Calculated properties

Ta5Ge3B (P63/mcm, No. 193), r2SCAN structure by r2SCAN → G/A (ballistic) across (0001) 0.559 ×10¹⁵ S/m², G/A (ballistic) across (10-10) 0.415 ×10¹⁵ S/m², G/A (ballistic) across (11-20) 0.420 ×10¹⁵ S/m², G/A (ballistic) across (10-11) 0.499 ×10¹⁵ S/m²
Nb(CH3)3 adspecies on the Si termination of NbSi2(10-12) by rev-vdW-DF2 (remark: the surface itself rearranges) → shortest Nb–Si bond length between adsorbate and surface 2.58 Å, nearest-neighbour distance from adsorbate Nb to surface Nb 2.98 Å, shortest C–Nb bond length between adsorbate and surface 2.51 Å, shortest H–Nb bond length between adsorbate and surface 2.23 Å, maximum Nb-C bond length within the adsorbate 2.27 Å
amorphous InGaZnO4 quenched at 270 K/ps, O atom (neighbours In at 2.11 Å (which has 5 O), In at 2.25 Å (6 O), In at 2.27 Å (6 O), In at 2.39 Å (6 O)), defect-free, quenched sample 3, 1 eV broadening, energy scale calibrated to ZnO's measured peak by r²SCAN with a full core hole (remark: such values missed their lab check; a learned potential made the glass) → onset energy of the oxygen K-edge NEXAFS spectrum at the 0.25 Mb level 531.31 eV, intensity-weighted mean energy of the O K-edge absorption (528–548 eV) 537.90 eV, X-ray absorption peak energy E_p (O K edge, 1st of 3 peaks) 532.9 eV, photon energy of O K-edge absorption peak 2 of 3 537.3 eV, oxygen K-edge NEXAFS peak position (3rd peak out of 3) 545.7 eV
O diffusion along the (11-21)[1-100] symmetric tilt grain boundary in hcp Ru by r2SCAN (remark: this method missed its lab check) → O_i migration barrier, [1-100] direction 0.97 eV, O_i migration barrier, [11-2-6] direction 0.97 eV
the reaction CFO* → CF* + O* on Co(0001) by rev-vdW-DF2 (remark: not checked against measurements) → energy change of the surface reaction, each species adsorbed on its own -0.60 eV
organosilicate glass (SiCOH) with one methyl group to each Si (modelled as Si22C22O33H66), reaction Si-O + NH3 → Si-NH2 + H-O of one molecule with one Si-O bond, at one 1.65 Å bond picked for a low transition state and for a low product, with the attacked Si bonded to 3 O and 1 C, and the leaving O to 2 Si at an angle of 128° to the bond, in the product by r²SCAN+rVV10 (remark: the glass is a bond-switching model) → net atomic charge on the attacked Si (Bader) 3.12 e, atoms-in-molecules (AIM) net charge of the leaving oxygen -1.50 e, atoms-in-molecules (AIM) net charge of the molecule's nitrogen -1.61 e, Bader charge on the transferred H atom 0.65 e
H3O⁺-mediated Si–C bond hydrolysis in Si(OH)3–CH3 (low-k SiCOH cluster model) in aqueous solution, 3 further explicit waters, etchant at 1 mol/L, an alternative to the lowest path found, direct path with no adduct by PBE0-D3(BJ)/SMD//B3LYP-D4 (remark: this method missed its lab check; probably too high, as the hydronium must stay beside the bond) → Gibbs free energy barrier at 25 °C (largest rise from the reactants or any preceding minimum) 183.3 kJ/mol
wurtzite CoO(0001) with 5.7 bridging OH per nm² (a model of cobalt's native oxide), reaction O-H* + Hf(NEtMe)4 → O-Hf(NEtMe)3* + HNEtMe (Hf(NEtMe)4 = tetrakis(ethylmethylamido)hafnium), 1.40 nm² cell, gas at 10 Pa by transition-state theory on rev-vdW-DF2//r²SCAN+rVV10 (remark: this method missed its lab check on sticking probabilities; includes a rearrangement of the surface; this method nearly closes the oxide's gap) → lg(r_net / s⁻¹) per site, competing pathways excluded, T = 150 °C 4.1, lg(r_net / s⁻¹) per site, competing pathways excluded, T = 250 °C 4.1, lg(r_net / s⁻¹) per site, competing pathways excluded, T = 350 °C 4.0, lg(r_net / s⁻¹) per site, competing pathways excluded, T = 450 °C 3.9